Cp2MoH2_ads → CpMoH2_ads + Cp_ads on Mo(110) precovered with 11.4 nm⁻² of O, surface cell area 1.75 nm² / harmonic transition-state theory on rev-vdW-DF2 (remark: this method missed its lab check on clean surfaces' barriers; an adsorbate's ring lies on the surface, and has nearly left its metal; the layer has a lower arrangement that the search missed; the barrier may be far too high, as the path may not begin at the reactant's lowest pose; the saddle has no imaginary mode on a rigid slab; the layer rearranges into a higher form than its reference, and a lower one may exist; may be too fast, as any rise to the separated fragments isn't counted) / lg(k_fwd/s⁻¹) at 200 °C 3.8 / lg(k_fwd/s⁻¹) at 300 °C 5.3 / lg(k_fwd/s⁻¹) at 400 °C 6.4
reaction Ru(C6H6)(chd)* → Ru(cyclo[CCHCHCHCHCH])(chd)* + H* on Ru(10-15) precovered with 1.2 chd per nm², 1.69 nm² cell, chd: 1,3-cyclohexadiene / harmonic transition-state theory on r²SCAN+rVV10//rev-vdW-DF2 (remark: the same calculation in rev-vdW-DF2 missed its lab check on clean surfaces' barriers; an adsorbate's ring lies on the surface, and has nearly left its metal; may be too fast, as any rise to the separated fragments isn't counted) / lg(k_fwd/s⁻¹) at 200 °C 7.2 / lg(k_fwd/s⁻¹) at 300 °C 8.2 / lg(k_fwd/s⁻¹) at 400 °C 8.9
H transfer from adsorbed CH₃OH to the surface, leaving adsorbed CH₃O, on Ir(111) already bearing 1.9 MeCp ligands per square nanometer, surface cell area 1.61 nm² / harmonic transition-state theory on rev-vdW-DF2 (remark: this method missed its lab check on clean surfaces' barriers) / lg(k_fwd/s⁻¹) at 200 °C 6.4 / lg(k_fwd/s⁻¹) at 300 °C 7.2 / lg(k_fwd/s⁻¹) at 400 °C 7.8 / log10 kb (s⁻¹ per site, unit coverages) at 300 °C 8.6
the reaction cyclo[C(CHCH3)CHCHCHCH]* + O* → cyclo[C(CHCH2)CHCHCHCH]* + OH* on Rh(100) / harmonic transition-state theory on RPBE//rev-vdW-DF2 (remark: a lower path, on which other bonds change too, may exist) / common logarithm of the rate constant of the forward reaction in s⁻¹ per site, at 200 °C and unit coverages 3.4 / common logarithm of the rate constant of the forward reaction in s⁻¹ per site, at 300 °C and unit coverages 5.0 / common logarithm of the rate constant of the forward reaction in s⁻¹ per site, at 400 °C and unit coverages 6.1 / log10 kb (s⁻¹ per site, unit coverages) at 300 °C 2.9